compound, case, functional, remark, result
[TiO(OH)4]2- + H3PO4 = [Ti(PO4)(OH)3(H2O)]2- + H2O (aqueous), "ligand, in any protonation state: phosphate", ωB97M-V/SMD//B3LYP-D4 with 12 explicit outer waters plus a DLPNO-CCSD(T) correction found without them, "not checked against measurements, and ωB97M-V/SMD's mean absolute error on binding constants is 1.8 log units", decadic logarithm of Keq at 25 °C 8.7
"F-adsorbed W(110) (θ = 21.2 F/nm², initially adsorbate-free surface)", 0.85 nm² cell, r²SCAN+rVV10, "a rebuilt layer, which a real surface needn't reach; this method missed its lab check on level shifts", work function 5.65 eV; Φ(modified) − Φ(unmodified) 0.71 eV
wurtzite Al0.67Sc0.33N with Ca on 6.25% of the cation sites and compensating vacancies on 2.08% of the N sites, "stress-free, one quasi-random Al29Sc16Ca3N47 cell, uniform polarization reversal through the layered hexagonal structure", DFT (PBEsol), the same calculation in r2SCAN+rVV10 missed its lab check; real films switch at far lower fields, "intrinsic coercive field from max. dE/dP along the path, forward switching 9.8 MV/cm; intrinsic coercive field from the maximum slope of the switching path, backward 5.6 MV/cm"
gas-phase protolysis CoCp2 + HCl → CoCpCl + CpH, -, transition-state theory with Eckart tunneling on r²SCAN-D4//ωB97X-D3(BJ), "the same calculation in ωB97M-V missed its lab check on rates; a lower saddle may exist; needs a change of spin, so may be far slower; a path in another spin may be far faster", base-10 logarithm of the bimolecular rate constant (cm³ molecule⁻¹ s⁻¹) on the doublet potential energy surface at 100 °C in the high-pressure limit -23.8; base-10 logarithm of the bimolecular rate constant (cm³ molecule⁻¹ s⁻¹) on the doublet potential energy surface at 200 °C in the high-pressure limit -21.5; base-10 logarithm of the bimolecular rate constant (cm³ molecule⁻¹ s⁻¹) on the doublet potential energy surface at 300 °C in the high-pressure limit -20.0; base-10 logarithm of the bimolecular rate constant (cm³ molecule⁻¹ s⁻¹) on the doublet potential energy surface at 400 °C in the high-pressure limit -19.0
bare Si(100) in the p(2×2) buckled-dimer reconstruction, "C atom (bonded to 3 H and Si; one of 3 alike) of intact adsorbed SiMe3F, coverage 0.85 per nm²", PBEsol ΔSCF on r²SCAN+rVV10 geometries, "not checked against measurements; at best metastable, as a reacted form is lower", core-level C 1s binding-energy shift (relative to C bonded to 3 H and Si in gaseous SiMe3F) -0.30 eV
"Cu/Ta(110), single adatom at a close-packed step", -, DFT (PBEsol), -, energy at the lower step edge relative to the terrace -0.402 eV
"OH-terminated α-cristobalite SiO2(101), 4.9 single SiOH/nm²", "reaction O-WCl4* + GeH4 → O-WHCl3* + GeH3Cl (ligand swap with a co-reactant; following O-H* + WCl5 → O-WCl4* + HCl; the grafted W is bonded to one O and one OH of the surface), 1.63 nm² cell", transition-state theory on r²SCAN+rVV10, not checked against measurements, log10 of the rate constant in s⁻¹ from the adsorbed state at 300 °C 3.8; log10 of the rate constant in s⁻¹ from the adsorbed state at 400 °C 5.0
amorphous Si3N4 with surface densities of 4.3 NH2 and 4.3 NH per nm², "HfCl4 adsorbed on a full inhibitor layer of 1,2-ethanedithiol (bound by ethanedithiol + NH2* → C2H5S2* + NH3; 3.4 per nm²), 1.16 nm² cell, gas at 10 Pa", transition-state theory on rev-vdW-DF2//r²SCAN+rVV10, not checked against measurements; one patch of a glass that a learned potential made; the reference layer relaxed to a lower form; the slab has a lower form; with estimated vibrations, "log₁₀ of the equilibrium fractional surface coverage of the undissociated molecule at 250 °C, reactions excluded -3.7"
unsupported (0001) nanosheet of 4 cation layers taken from the wurtzite polymorph of GaN (P6_3mc), "2×2 cell, with 3 × (OH⁻ added on the positive face and H⁺ added on the negative face) per 35 Å² cell", PBEsol on r²SCAN+rVV10 geometries, "not checked against measurements; rough, as the bare film leaves this phase", "total-energy change per pair of compensating surface charges, relative to the bare film, with H2O consumed (negative if favored) -2.997 eV"
pristine (100) surface of TiN, "reaction Ru(dmbd)(CO)3 → Ru(dmbd)(CO)2* + CO* (Ru(dmbd)(CO)3 = tricarbonyl(2,3-dimethylbutadiene)ruthenium) at a full inhibitor layer of acetylacetone (enol) (bound by Hacac → C5H7O2* + ½ H2; 3.4 per nm²), less one molecule per cell,, 1.78 nm² cell, gas at 10 Pa", transition-state theory on rev-vdW-DF2//r²SCAN+rVV10, not checked against measurements; its electronic state is in doubt; with estimated vibrations, "activation energy of the reaction from the adsorbed state, from the local Arrhenius slope at 250 °C 1.45 eV; base-10 logarithm of the unimolecular rate constant from the adsorbed state in s⁻¹ at 250 °C -2.2; log₁₀ of the forward reaction rate per surface site (s⁻¹) at 250 °C, back reaction ignored -13.8"
the gas-phase dissociation GaCl2(NC4H8) → GaCl2 + NC4H8, ligand: pyrrolidino, ωB97M-V//ωB97X-D3(BJ), not checked against measurements, bond dissociation energy at 0 K 3.07 eV
monoclinic HfO2, "Sn-O pair (Sn(Hf)–O(i)), charge +1, C1 symmetry, local vibrational mode: the only one, mainly a stretch of O-O", DFT (r2SCAN), "its lab check passed, but had no case like this", "harmonic ¹⁶O → ¹⁸O isotope shift for the defect O atom -22.5 cm^-1; Δω_harm (¹⁶O → ¹⁸O, one O at 1.40 Å from the defect O) -27.2 cm^-1"